With rev-vdW-DF2//r2SCAN+rVV10, we obtain for the reaction Sn(PEt3)2* + 4 F* → Sn vacancy + SnF4(PEt3)2(g) at a top Sn atom (originally bonded to 6 F) on SnF4(001) (1.65 nm² cell) (remark: not checked against measurements; a state may be metastable) a desorption energy of the volatile etch product of 3.12 eV.

With rev-vdW-DF2//r2SCAN+rVV10, we obtain for the reaction PbBr* + F* → Pb vacancy + PbFBr(g) at a top Pb atom (originally bonded to 7 F) on β-phase PbF2(111) (1.35 nm² cell) (remark: not checked against measurements; may include a rearrangement of the surface; the vacancy's form may be peculiar to r2SCAN+rVV10) a desorption energy of the volatile etch product of 2.85 eV.

Calculations on the reaction Al(OiPr)3* → Al vacancy + Al(OiPr)3(g) at a top Al atom (originally bonded to 5 F) on α-AlF3(01-12) at its fivefold site (1.92 nm² cell) with rev-vdW-DF2//r2SCAN+rVV10 (remark: not checked against measurements; a state may be metastable) yield a desorption energy of the volatile etch product of 4.58 eV.

With HSE06-D3(BJ)//r2SCAN+rVV10, we obtain for the reaction Al(dmae)* + 2 F* → Al vacancy + AlF2(dmae)(g) (dmae = 2-dimethylaminoethoxide) at a top Al atom (originally bonded to 3 F and 3 O) on fluorinated α-Al2O3(0001), with 10.2 F per nm² (in a rebuilt form of the surface, 1.37 nm² cell) (remark: not checked against measurements; the surface has many rebuilt forms, and lower ones may exist) a desorption energy of the volatile etch product of 6.02 eV.

With HSE06-D3(BJ)//r2SCAN+rVV10, we obtain for the reaction YI2* + F* → Y vacancy + YFI2(g) at a top Y atom (originally bonded to 3 O and 3 F) on bixbyite-structure Y2O3(111) fluorinated to 3.1 F per nm² (1.94 nm² cell) (remark: not checked against measurements; a state may be metastable) a desorption energy of the volatile etch product of 8.78 eV.

With HSE06-D3(BJ)//r2SCAN+rVV10, we obtain for the reaction Li(CH3COO)* → Li vacancy + Li(CH3COO)(g) at a top Li atom (originally bonded to 5 F) on LiF(100) slab (1.18 nm² cell) (remark: not checked against measurements) a desorption energy of the volatile etch product of 3.37 eV.

Calculations on the reaction Hf(OH)3* + F* → Hf vacancy + HfF(OH)3(g) at a top Hf atom (originally bonded to 6 F; already out on the surface, 6.3 Å from its lattice site) on F-covered monoclinic HfO2(-111), 18.3 F atoms/nm² (in a rebuilt form of the surface, 1.31 nm² cell) with HSE06-D3(BJ)//r2SCAN+rVV10 (remark: not checked against measurements; includes a rearrangement of the surface; the surface has many rebuilt forms, and lower ones may exist; the surface is metastable, as it has a lower form) yield a desorption energy of the volatile etch product of 3.59 eV.

Calculations on the reaction Zn(DME)* + 2 F* → Zn vacancy + ZnF2(DME)(g) (DME = 1,2-dimethoxyethane) at a top Zn atom (originally bonded to 5 F) on ZnF2(110) slab (1.65 nm² cell) with r2SCAN+rVV10 (remark: not checked against measurements) yield a desorption energy of the volatile etch product of 4.88 eV.

With rev-vdW-DF2//r2SCAN+rVV10, we obtain for the reaction Sc(tfac)* + 2 F* → Sc vacancy + ScF2(tfac)(g) (tfac = trifluoroacetylacetonate) at a top Sc atom (originally bonded to 5 F) on 5-fold site on the ScF3(100) surface (1.62 nm² cell) (remark: not checked against measurements; includes a rearrangement of the surface; the vacancy's form may be peculiar to r2SCAN+rVV10) a desorption energy of the volatile etch product of 5.13 eV.

Calculations on the reaction Zr(NMe2)4* → Zr(NMe2)4(g) at the added Zr atom (originally bonded to 6 F) on (100) surface of β-ZrF4 with one ZrF4 unit added (1.54 nm² cell) with rev-vdW-DF2//r2SCAN+rVV10 (remark: not checked against measurements; a state may be metastable) yield a desorption energy of the volatile etch product of 2.28 eV.